formula, symmetry, case, functional, result
HfIr₂In(100) slab, "I4/mmm, #139", thickness t = 6.4 Å, DFT (r2SCAN), mean density of states in a window of roughly ±0.2 eV centred on EF 0.708 states/eV per atom
NaCdPS4, I-4, -, hybrid DFT (HSE06), computed band gap Eg 4.05 eV